SmC3O6H3 in R3m, neutral Li in an interstitial position (Li_i), 26 atoms per supercell, pure elements as reference / DFT-PBEsol / formation enthalpy -2.0 eV
ordered YGa0.75Al0.25 in Pmm2, neutral Al-on-Y antisite defect (AlY) (next to 2 Al and 5 Ga), 32 atoms per supercell, pure elements as reference / hybrid DFT (HSE06) (remark: doubtful: it includes the strain energy of another functional's geometry) / formation enthalpy 1.9 eV
ordered Ge1.5Si3.5C in P3m1, neutral O in an interstitial position (O_i), 36 atoms per supercell, pure elements as reference / TM (remark: doubtful: it includes the strain energy of another functional's geometry) / formation enthalpy -3.5 eV
Al9 Mo2 Pt1 in R3, neutral Al-on-Mo antisite defect (AlMo) (next to 9 Al and 3 Pt), 48 atoms per supercell, pure elements as reference / hybrid DFT (HSE06) (remark: doubtful: it includes the strain energy of another functional's geometry) / formation enthalpy -1.1 eV
LaYInGa in P4mm, neutral In-on-La antisite, 32-atom cell, from the pure elements / DFT (r2SCAN) / formation enthalpy 0.7 eV
C1 F1 K1 Mn1 O3 in P-6c2, neutral O vacancy (VO), 42 atoms per supercell, pure elements as reference / DFT-PBEsol (remark: not the ground state) / formation enthalpy 4.4 eV
Ge3 Si2 Sn1 in P-4m2, neutral Ge vacancy (VGe) (site 4 of 4), 24 atoms per supercell, pure elements as reference / BLYP (remark: doubtful: it includes the strain energy of another functional's geometry) / formation enthalpy 0.1 eV
Al1 Ga5 Sb6 in Pm, neutral Ga-on-Sb antisite defect (GaSb) (site 3 of 6), 24 atoms per supercell, pure elements as reference / PET-MAD-S 1.6 (machine-learned potential) / formation enthalpy 1.5 eV
hexagonal close-packed Ba, neutral Ne in an interstitial position (Ne_i), 36 atoms per supercell, pure elements as reference / r2SCAN+D3(BJ) (remark: doubtful: it includes the strain energy of another functional's geometry) / formation enthalpy 0.8 eV
ordered Ta1.5Nb0.5Mo in P4/mmm, neutral Nb-on-Ta antisite defect (NbTa) (8-fold site), 24 atoms per supercell, pure elements as reference / PET-OMat-S (machine-learned potential) / formation enthalpy 0.2 eV
Fe1 O5 P1 Zn1 in P-1, neutral Fe vacancy (VFe) (site 1 of 2), 32 atoms per supercell, pure elements as reference / hybrid DFT (HSE06) (remark: doubtful: it includes the strain energy of another functional's geometry) / formation enthalpy 7.6 eV
C2 N5 Zr7 in P-1, neutral Zr vacancy (VZr) (next to 3 C and 3 N), 28 atoms per supercell, pure elements as reference / DFT (r2SCAN) / formation enthalpy 5.0 eV
Sc3 Se1 in Pnma, neutral Se vacancy (VSe), supercell of 32 atoms, under selenium-rich conditions / DFT (r2SCAN) / formation enthalpy 4.5 eV
Ni3 O6 Pt1 in R3, neutral Cu in an interstitial position (Cu_i), 40 atoms per supercell, pure elements as reference / r2SCAN+rVV10 (remark: doubtful: it includes the strain energy of another functional's geometry) / formation enthalpy 1.8 eV
Mg2HgZn2Se5 in Cm, neutral Zn vacancy (site 1 of 2), 30-atom cell, from the pure elements / DFT-PBEsol (remark: doubtful) / formation enthalpy 3.4 eV
In2GaAl5N8 in Cm, neutral N vacancy (site 6 of 8), 32-atom cell, from the pure elements / SevenNet-0 (machine-learned potential) / formation enthalpy 4.9 eV
Mg2 Te7 Zn5 in Imm2, neutral Mg vacancy (VMg), 28 atoms per supercell, pure elements as reference / r2SCAN+D3(BJ)-ATM / formation enthalpy 3.8 eV
Ru1 Sn1 U1 in P31m, neutral Sn vacancy (VSn), 27 atoms per supercell, pure elements as reference / DFT-PBEsol / formation enthalpy 1.4 eV
Br1 F4 K1 in I4/mcm, neutral F vacancy (VF), 24 atoms per supercell, pure elements as reference / DFT-PBEsol / formation enthalpy 2.6 eV
Ac1 Fe1 O4 Sr1 in I4mm, neutral Fe vacancy (VFe), 35 atoms per supercell, pure elements as reference / DFT-PBEsol (remark: doubtful) / formation enthalpy 1.6 eV
Bi2 Ca1 O6 in P42/mnm, neutral H in an interstitial position (H_i), 36 atoms per supercell, pure elements as reference / DFT-PBEsol / formation enthalpy -1.8 eV
HfPd4In3 in I4/mmm, neutral In-on-Pd antisite, 32-atom cell, from the pure elements / DFT (r2SCAN) / formation enthalpy 2.3 eV
Ca1 La2 Zn1 in P4/mmm, neutral La-on-Ca antisite defect (LaCa), 32 atoms per supercell, pure elements as reference / hybrid DFT (HSE06) (remark: doubtful: it includes the strain energy of another functional's geometry) / formation enthalpy 0.3 eV
Bi1 La1 O3 in R-3, neutral Bi-on-La antisite defect (BiLa), 30 atoms per supercell, pure elements as reference / hybrid DFT (HSE06) / formation enthalpy 6.4 eV